Simulation summary

Pb2SnZnTe4 (space group P4/mmm) (at 6 GPa) was studied in mBEEF, where its density of electronic states g(E) within roughly 0.2 eV on either side of the Fermi level equals 0.191 states/eV per atom. hexagonal TiIrGe (space group P6̄2m) was studied in LDA (VWN), where its density of electronic states g(E) within roughly 0.2 eV on either side of the Fermi level equals 0.738 states/eV per atom. Within MS1, hexagonal CaHgGe (space group P6₃/mmc) is found to have a density of electronic states g(E) within roughly 0.2 eV on either side of the Fermi level of 0.166 states/eV per atom. monoclinic PtNb₂Se₆ (space group C2/m) (+1.6% biaxial strain in the (010) plane) was studied in rev-vdW-DF2, where its density of electronic states g(E) within roughly 0.2 eV on either side of the Fermi level equals 0.211 states/eV per atom, its E_strain equals 3.163 meV/atom and its average in-plane stress (tensile positive) equals 1.514 GPa.